DFT results

| compound | space group | system | method | remark | result |
|---|---|---|---|---|---|
| CoNi2(001) | Immm | film thickness 3.7 Å | HISS | doubtful: the cells may be in different spin or electronic states, so their differences needn't come from the stated change | average DOS within approximately ±0.2 eV of the Fermi level 0.276 states/eV per atom; spin polarization P close to the Fermi level -18.43 %; largest atomic spin magnetic moment 1.949 Bohr magnetons |
| Ga6TeSe5 | P3m1 | neutral Se vacancy (site 3 of 5), 36-atom cell, from the pure elements | LDA | doubtful: it includes the strain energy of another functional's geometry | E_form 3.2 eV |
| Sr3TaTi2O9 | P-3m1 | neutral O vacancy (next to 2 Ti), 30-atom cell, from the pure elements | r2SCAN+D3(BJ)-ATM | - | E_form 6.8 eV |
| Ba2Sr3Pd | Immm | (100) surface, 6.6 Å film | HSE06 | doubtful: it includes the strain energy of another functional's geometry | E_surf 0.4 J m-2 |
| C3PZr4(11-20) | R-3m | film thickness 8.4 Å | PBEsol | - | average DOS within approximately ±0.2 eV of the Fermi level 0.298 states/eV per atom |
| AuCaGaIn(010) | Cmc21 | film thickness 10.5 Å | r²SCAN | - | E_surf 0.7 J m-2 |
| As2S2Se | P21/c | - | r2SCAN+D3(BJ) | - | heat of formation -0.2 eV/atom |
| Au4InPd | - | (100) thin film, slab thickness of about 9 Å, indexed in the ordered cell, Au atoms nearest the surface replaced with Ni | PBEsol | - | magnetization M 0.0 μB per atom |